Compound, Space group, Case, Theory, Remark, Result
rhombohedral lanthanum cobalt manganite, -, "(10-14)-oriented surface, top layer O, then O and La2CoMnO2, from the bulk band edges", r2SCAN+U, -, ionization potential 5.68 eV
BaSi(PO4)2, "C2/m, No. 12", O_{i} center, r2SCAN with HSE06 band edges, further charges may be stable, number of unpaired electrons per defect of charge +1 1; number of unpaired electrons per defect of charge 0 0.00; number of unpaired electrons per defect of charge -2 0.00